Relaxed structures from a DFT study of interstitial O at the 1/2⟨111⟩ edge dislocation in W (Im-3m)

They can include metastable forms and reference structures, such as a clean host or a free molecule. Learned potentials proposed many of the starting structures, and made any amorphous part.

The defect in the dipole's cell (OW609), relaxed in PBEsol with the first 428 atoms held:
610
Lattice="39.8148 0 0 0.4843 31.2347 -2.5757 0 0 7.7272" pbc="T T T"
W 19.298 15.622 -1.289
W 0.711 15.689 -1.291
W 3.355 15.82 -1.294
W 16.659 15.759 -1.286
W 6.01 15.929 -1.294
W 14.012 15.882 -1.284
W 8.679 15.984 -1.291
W 11.351 15.967 -1.287
W 0.592 20.234 -1.29
W 3.272 20.339 -1.292
W 16.762 20.297 -1.286
W 5.967 20.417 -1.292
W 11.377 20.444 -1.288
W 14.076 20.389 -1.286
W 8.672 20.455 -1.29
W 0.388 24.712 -1.285
W 3.152 24.807 -1.289
W 16.925 24.777 -1.291
W 5.909 24.88 -1.291
W 8.663 24.918 -1.29
W 11.415 24.911 -1.289
W 14.168 24.861 -1.289
W 40.011 29.091 -1.287
W 3.028 29.21 -1.289
W 17.08 29.177 -1.29
W 5.849 29.31 -1.29
W 14.257 29.289 -1.29
W 8.653 29.368 -1.291
W 11.45 29.361 -1.29
W 5.374 9.097 -0.057
W 7.901 9.272 -0.063
W 0.574 0.068 -0.001
W 17.627 0.074 -0.002
W 3.426 0.197 -0.001
W 14.772 0.211 -0.003
W 6.273 0.311 -0.003
W 11.928 0.324 0
W 9.102 0.365 -0.002
W 26.237 4.12 -0.001
W 29.012 4.095 0
W 31.789 4.123 0.001
W 23.455 4.192 0
W 34.573 4.195 0
W 20.657 4.295 0.002
W 37.372 4.295 -0.003
W 0.37 4.408 -0.006
W 17.84 4.415 0.005
W 3.21 4.536 -0.01
W 14.991 4.553 0.006
W 6.105 4.687 -0.01
W 12.079 4.715 -0.001
W 9.093 4.819 0
W 23.569 8.638 -0.002
W 26.292 8.576 -0.002
W 29.019 8.553 -0.001
W 31.748 8.574 0.001
W 34.474 8.634 0.002
W 20.855 8.729 0.001
W 37.193 8.722 -0.002
W 18.154 8.838 0.008
W 39.901 8.827 -0.008
W 2.76 8.949 -0.023
W 15.489 8.968 0.026
W 10.375 9.293 0.041
W 31.713 13.048 0.002
W 23.664 13.137 -0.005
W 26.338 13.055 -0.004
W 34.39 13.124 0.003
W 37.052 13.234 0.002
W 21.007 13.252 -0.003
W 18.364 13.384 -0.001
W 39.701 13.363 0
W 2.523 13.502 -0.004
W 15.731 13.528 0.002
W 5.157 13.643 -0.005
W 7.801 13.742 -0.004
W 13.098 13.666 0.002
W 10.452 13.753 0
W 18.472 17.949 0.001
W 39.592 17.923 -0.003
W 2.43 18.047 -0.005
W 5.097 18.148 -0.005
W 15.82 18.071 0.002
W 7.779 18.21 -0.003
W 10.468 18.217 0
W 13.151 18.166 0.002
W 2.308 22.552 -0.002
W 5.031 22.632 -0.004
W 15.933 22.578 -0.001
W 7.758 22.681 -0.003
W 10.486 22.687 -0.001
W 13.212 22.651 0
W 2.158 26.983 0
W 16.072 27.02 -0.002
W 4.952 27.076 -0.002
W 7.733 27.134 -0.003
W 10.508 27.145 -0.002
W 13.285 27.104 -0.001
W 38.972 31.217 -0.001
W 12.895 9.13 0.063
W 7.845 6.914 1.249
W 22.458 2.027 1.288
W 36.509 2.071 1.286
W 19.623 2.152 1.289
W 39.346 2.193 1.285
W 2.385 2.325 1.284
W 16.77 2.29 1.288
W 13.895 2.44 1.286
W 5.261 2.468 1.286
W 8.141 2.579 1.282
W 11.014 2.568 1.288
W 28.098 6.325 1.287
W 30.85 6.332 1.288
W 22.591 6.436 1.289
W 25.346 6.362 1.287
W 33.605 6.383 1.288
W 19.829 6.534 1.292
W 36.365 6.465 1.286
W 17.058 6.646 1.3
W 39.13 6.564 1.281
W 2.091 6.674 1.271
W 4.908 6.789 1.259
W 14.248 6.765 1.31
W 11.331 6.902 1.325
W 25.418 10.831 1.284
W 28.12 10.79 1.286
W 30.826 10.796 1.288
W 33.528 10.847 1.29
W 22.728 10.913 1.284
W 36.219 10.936 1.29
W 20.054 11.022 1.287
W 38.894 11.047 1.287
W 17.401 11.149 1.293
W 1.731 11.175 1.279
W 4.355 11.326 1.27
W 14.775 11.3 1.302
W 6.958 11.479 1.267
W 9.565 11.543 1.288
W 12.173 11.461 1.306
W 36.124 15.464 1.291
W 20.178 15.576 1.285
W 38.766 15.598 1.287
W 1.592 15.734 1.284
W 17.539 15.714 1.289
W 14.896 15.844 1.292
W 4.239 15.86 1.281
W 12.24 15.945 1.29
W 6.899 15.955 1.283
W 9.57 15.986 1.287
W 1.483 20.271 1.284
W 17.653 20.261 1.288
W 4.169 20.369 1.283
W 6.868 20.435 1.285
W 12.278 20.431 1.289
W 14.973 20.361 1.29
W 9.574 20.457 1.287
W 1.309 24.746 1.289
W 17.845 24.745 1.283
W 4.072 24.835 1.286
W 15.086 24.836 1.286
W 6.828 24.898 1.285
W 9.58 24.921 1.286
W 12.332 24.899 1.287
W 1.141 29.131 1.288
W 18.025 29.135 1.285
W 3.97 29.246 1.286
W 6.786 29.336 1.285
W 12.383 29.343 1.285
W 15.196 29.255 1.286
W 9.586 29.374 1.285
W 3.644 8.994 2.544
W 6.228 9.16 2.504
W 8.746 9.3 2.54
W 18.579 0.028 2.575
W 1.525 0.112 2.575
W 4.377 0.238 2.574
W 15.724 0.166 2.573
W 7.218 0.338 2.571
W 12.874 0.291 2.574
W 10.042 0.362 2.574
W 27.163 4.106 2.575
W 29.937 4.099 2.576
W 32.716 4.143 2.576
W 24.384 4.164 2.575
W 35.505 4.226 2.575
W 21.591 4.258 2.577
W 38.308 4.331 2.572
W 1.313 4.449 2.568
W 18.781 4.373 2.579
W 15.946 4.505 2.583
W 4.167 4.583 2.566
W 7.089 4.737 2.574
W 13.058 4.661 2.581
W 10.076 4.81 2.566
W 24.476 8.614 2.573
W 27.2 8.563 2.574
W 29.928 8.555 2.576
W 32.656 8.59 2.577
W 21.758 8.696 2.575
W 35.381 8.661 2.577
W 19.052 8.8 2.581
W 38.098 8.755 2.572
W 0.982 8.865 2.564
W 16.375 8.921 2.593
W 13.754 9.07 2.625
W 11.222 9.255 2.642
W 27.232 13.038 2.573
W 24.554 13.105 2.571
W 32.607 13.068 2.578
W 21.891 13.211 2.572
W 35.28 13.158 2.579
W 19.244 13.339 2.574
W 37.936 13.276 2.577
W 0.766 13.408 2.574
W 16.608 13.479 2.577
W 3.401 13.55 2.571
W 13.976 13.623 2.578
W 6.037 13.683 2.571
W 11.336 13.732 2.577
W 8.685 13.758 2.573
W 19.353 17.905 2.576
W 0.66 17.966 2.572
W 16.705 18.033 2.577
W 3.317 18.084 2.57
W 14.043 18.138 2.578
W 5.99 18.174 2.571
W 8.675 18.219 2.573
W 11.364 18.205 2.576
W 0.498 22.487 2.577
W 16.838 22.548 2.574
W 3.215 22.581 2.572
W 14.12 22.63 2.576
W 5.939 22.653 2.572
W 8.667 22.688 2.573
W 11.395 22.68 2.575
W 40.102 26.911 2.577
W 3.09 27.016 2.574
W 17.005 26.986 2.572
W 5.88 27.1 2.573
W 8.658 27.144 2.573
W 11.433 27.137 2.574
W 14.212 27.08 2.574
W 20.015 31.216 2.575
W 3.022 6.712 3.841
W 5.87 6.835 3.829
W 5.223 11.382 3.842
W 7.826 11.514 3.846
W 34.625 1.996 3.863
W 20.57 2.109 3.864
W 37.454 2.111 3.861
W 0.48 2.236 3.86
W 17.724 2.243 3.864
W 3.342 2.372 3.86
W 14.856 2.39 3.862
W 6.223 2.512 3.862
W 11.973 2.532 3.86
W 9.099 2.584 3.859
W 26.263 6.345 3.862
W 29.015 6.322 3.863
W 31.768 6.345 3.864
W 23.51 6.408 3.863
W 34.524 6.407 3.863
W 20.75 6.499 3.866
W 37.286 6.497 3.86
W 0.238 6.599 3.854
W 17.984 6.607 3.872
W 15.193 6.724 3.884
W 8.96 6.919 3.85
W 12.319 6.864 3.899
W 26.318 10.813 3.861
W 29.022 10.786 3.862
W 31.728 10.808 3.864
W 23.624 10.882 3.859
W 34.427 10.874 3.866
W 20.943 10.983 3.861
W 37.113 10.971 3.865
W 18.283 11.105 3.866
W 39.78 11.088 3.86
W 2.609 11.222 3.852
W 15.648 11.246 3.874
W 13.041 11.413 3.883
W 10.437 11.53 3.874
W 21.058 15.53 3.86
W 37.005 15.508 3.865
W 39.646 15.643 3.862
W 18.419 15.668 3.863
W 2.473 15.778 3.858
W 15.778 15.802 3.867
W 5.124 15.897 3.857
W 13.127 15.916 3.867
W 7.788 15.974 3.86
W 10.46 15.981 3.864
W 18.542 20.222 3.863
W 39.518 20.195 3.863
W 2.377 20.306 3.859
W 15.868 20.331 3.865
W 5.068 20.395 3.859
W 7.77 20.447 3.861
W 13.178 20.412 3.865
W 10.476 20.453 3.863
W 2.231 24.778 3.863
W 16.005 24.808 3.861
W 4.99 24.859 3.861
W 7.746 24.911 3.861
W 10.498 24.919 3.862
W 13.25 24.882 3.862
W 39.063 29.049 3.864
W 18.971 29.092 3.86
W 2.086 29.171 3.863
W 16.137 29.217 3.861
W 4.91 29.28 3.861
W 13.319 29.319 3.861
W 7.72 29.356 3.861
W 10.518 29.371 3.861
W 16.676 0.12 5.149
W 5.325 0.277 5.149
W 13.822 0.253 5.149
W 8.161 0.356 5.148
W 36.438 4.259 5.149
W 39.246 4.369 5.146
W 2.259 4.491 5.142
W 5.133 4.634 5.141
W 11.078 4.768 5.137
W 25.384 8.593 5.149
W 39.001 8.79 5.146
W 1.873 8.905 5.135
W 4.513 9.043 5.108
W 7.064 9.223 5.073
W 25.445 13.078 5.147
W 22.777 13.173 5.147
W 20.125 13.295 5.148
W 1.645 13.455 5.149
W 4.278 13.598 5.146
W 6.918 13.717 5.147
W 38.711 17.879 5.149
W 1.544 18.008 5.147
W 4.206 18.118 5.146
W 6.884 18.195 5.147
W 17.742 22.515 5.148
W 4.122 22.608 5.147
W 6.848 22.669 5.148
W 17.939 26.949 5.147
W 6.806 27.119 5.148
W 9.583 27.148 5.149
W 15.141 27.052 5.149
W 39.438 0.025 5.15
W 2.475 0.155 5.151
W 10.984 0.347 5.151
W 25.311 4.14 5.151
W 28.088 4.098 5.151
W 30.863 4.108 5.152
W 22.524 4.224 5.152
W 33.644 4.167 5.151
W 19.72 4.334 5.154
W 16.896 4.459 5.158
W 14.028 4.606 5.156
W 8.095 4.783 5.159
W 28.11 8.556 5.15
W 30.838 8.562 5.152
W 33.565 8.611 5.153
W 22.663 8.666 5.15
W 36.287 8.69 5.151
W 19.952 8.763 5.154
W 17.263 8.878 5.163
W 14.616 9.017 5.187
W 12.057 9.2 5.225
W 9.556 9.3 5.156
W 30.817 13.033 5.152
W 33.499 13.094 5.154
W 36.167 13.195 5.154
W 38.819 13.319 5.152
W 17.486 13.431 5.151
W 14.854 13.577 5.154
W 12.218 13.703 5.154
W 9.568 13.762 5.15
W 17.589 17.992 5.153
W 14.932 18.106 5.154
W 9.572 18.221 5.15
W 12.259 18.189 5.153
W 1.403 22.52 5.151
W 15.027 22.606 5.151
W 9.577 22.69 5.15
W 12.304 22.668 5.151
W 1.223 26.947 5.152
W 4.022 27.047 5.15
W 12.358 27.123 5.15
W 38.021 31.173 5.15
W 35.567 2.032 6.438
W 21.515 2.067 6.44
W 18.675 2.197 6.44
W 38.399 2.151 6.436
W 1.431 2.28 6.436
W 15.814 2.339 6.439
W 4.301 2.42 6.437
W 12.933 2.49 6.436
W 7.182 2.55 6.436
W 10.057 2.582 6.439
W 27.181 6.332 6.438
W 29.933 6.325 6.439
W 24.428 6.383 6.439
W 32.686 6.362 6.44
W 35.444 6.435 6.438
W 21.671 6.467 6.441
W 38.208 6.53 6.435
W 1.163 6.636 6.426
W 18.907 6.569 6.446
W 3.961 6.749 6.413
W 6.849 6.882 6.393
W 27.219 10.799 6.437
W 29.924 10.788 6.439
W 32.629 10.825 6.441
W 21.835 10.947 6.436
W 24.52 10.855 6.435
W 35.324 10.903 6.442
W 38.005 11.008 6.439
W 0.849 11.131 6.433
W 19.167 11.063 6.44
W 16.523 11.196 6.447
W 3.483 11.273 6.424
W 6.089 11.435 6.417
W 8.694 11.537 6.429
W 21.938 15.485 6.435
W 37.886 15.553 6.44
W 16.128 6.685 6.456
W 13.293 6.811 6.466
W 10.273 6.922 6.451
W 13.906 11.357 6.457
W 11.304 11.501 6.455
W 27.29 19.733 -1.303
W 29.906 19.688 -1.271
W 32.511 19.803 -1.268
W 24.685 19.883 -1.303
W 22.069 20.046 -1.294
W 35.117 19.969 -1.278
W 37.749 20.11 -1.285
W 19.427 20.18 -1.289
W 25.275 24.43 -1.319
W 34.656 24.493 -1.264
W 22.45 24.558 -1.302
W 37.442 24.605 -1.278
W 19.684 24.675 -1.295
W 28.544 28.665 -1.288
W 31.431 28.701 -1.287
W 25.657 28.758 -1.284
W 34.305 28.829 -1.288
W 22.776 28.909 -1.289
W 19.918 29.049 -1.291
W 37.169 28.966 -1.286
W 28.152 24.25 -1.233
W 31.844 24.339 -1.232
W 26.525 22.031 -0.054
W 29.024 13.02 -0.001
W 26.375 17.532 -0.002
W 29.027 17.475 0
W 31.68 17.521 0.005
W 34.319 17.644 0.003
W 23.739 17.664 -0.005
W 21.109 17.811 -0.001
W 36.952 17.787 0
W 29.03 21.943 0.004
W 23.969 22.225 -0.03
W 34.089 22.194 0.035
W 36.729 22.336 0.012
W 21.327 22.365 -0.011
W 39.413 22.45 0.003
W 18.641 22.479 -0.004
W 27.505 26.475 0.011
W 30.529 26.452 -0.026
W 24.55 26.642 -0.005
W 33.486 26.62 0.011
W 21.69 26.788 -0.008
W 36.346 26.754 0.008
W 18.874 26.911 -0.005
W 39.167 26.874 0.003
W 27.609 30.898 0
W 30.436 30.886 -0.001
W 24.771 30.994 0.001
W 33.275 30.969 0
W 21.919 31.125 0.001
W 36.123 31.09 -0.002
W 31.533 22.018 0.068
W 25.276 1.925 1.287
W 28.077 1.873 1.289
W 30.875 1.888 1.288
W 33.685 1.964 1.287
W 25.468 15.324 1.282
W 28.136 15.257 1.286
W 30.808 15.267 1.289
W 33.474 15.345 1.293
W 22.817 15.44 1.283
W 28.154 19.703 1.278
W 30.769 19.728 1.304
W 25.547 19.82 1.27
W 33.375 19.857 1.304
W 22.943 19.995 1.279
W 35.991 20.018 1.296
W 20.31 20.137 1.285
W 38.633 20.152 1.289
W 29.634 24.335 1.265
W 26.224 24.375 1.256
W 32.763 24.404 1.318
W 23.381 24.52 1.265
W 35.591 24.53 1.305
W 20.603 24.637 1.28
W 38.362 24.643 1.296
W 26.612 28.718 1.291
W 29.498 28.656 1.287
W 32.38 28.736 1.283
W 23.733 28.857 1.288
W 35.262 28.878 1.289
W 20.866 29.004 1.285
W 38.118 29.009 1.289
W 27.37 21.973 2.526
W 24.834 22.171 2.534
W 28.508 26.462 2.535
W 29.921 13.022 2.576
W 27.259 17.502 2.572
W 29.913 17.479 2.577
W 24.616 17.615 2.572
W 32.561 17.557 2.579
W 35.197 17.691 2.579
W 21.987 17.764 2.574
W 37.831 17.832 2.575
W 29.852 21.943 2.613
W 32.376 22.079 2.631
W 34.961 22.245 2.6
W 22.214 22.322 2.56
W 19.54 22.443 2.57
W 37.619 22.375 2.585
W 31.525 26.505 2.566
W 25.519 26.584 2.569
W 22.636 26.745 2.566
W 34.446 26.668 2.582
W 37.29 26.796 2.582
W 19.81 26.872 2.57
W 28.554 30.881 2.575
W 31.381 30.909 2.572
W 25.72 30.952 2.577
W 34.221 31.008 2.574
W 22.87 31.08 2.577
W 37.073 31.133 2.574
W 26.414 19.766 3.841
W 27.142 24.277 3.785
W 24.307 24.477 3.841
W 26.212 1.9 3.864
W 29.01 1.87 3.865
W 31.809 1.907 3.863
W 23.399 1.99 3.864
W 26.356 15.294 3.859
W 29.027 15.253 3.863
W 31.699 15.286 3.867
W 23.7 15.398 3.858
W 34.358 15.381 3.868
W 29.03 19.678 3.856
W 31.639 19.762 3.883
W 23.816 19.944 3.852
W 34.243 19.916 3.877
W 21.192 20.093 3.859
W 36.868 20.065 3.869
W 30.921 24.283 3.852
W 33.741 24.449 3.884
W 21.525 24.599 3.852
W 36.519 24.569 3.88
W 18.763 24.71 3.859
W 39.285 24.678 3.868
W 27.579 28.669 3.864
W 30.463 28.677 3.864
W 24.695 28.808 3.864
W 33.342 28.779 3.863
W 36.216 28.922 3.865
W 21.82 28.958 3.861
O 29.001 24.578 4.673
W 28.128 13.025 5.15
W 28.143 17.481 5.15
W 25.497 17.572 5.149
W 22.863 17.714 5.148
W 28.206 21.861 5.134
W 25.696 22.11 5.101
W 23.099 22.275 5.129
W 20.436 22.404 5.144
W 26.48 26.542 5.149
W 23.587 26.695 5.144
W 20.749 26.831 5.146
W 35.171 31.048 5.149
W 30.798 17.494 5.154
W 33.44 17.599 5.154
W 36.075 17.739 5.153
W 20.231 17.858 5.151
W 30.699 21.939 5.203
W 33.225 22.147 5.196
W 35.842 22.291 5.17
W 38.514 22.413 5.157
W 29.594 26.481 5.174
W 32.516 26.559 5.153
W 35.4 26.714 5.162
W 38.23 26.836 5.156
W 26.667 30.92 5.15
W 29.495 30.879 5.151
W 32.325 30.934 5.15
W 23.821 31.035 5.152
W 20.966 31.171 5.152
W 27.145 1.882 6.44
W 29.943 1.876 6.439
W 32.747 1.935 6.44
W 24.339 1.957 6.439
W 27.245 15.272 6.436
W 29.918 15.255 6.441
W 32.587 15.312 6.443
W 24.582 15.358 6.434
W 35.242 15.422 6.443
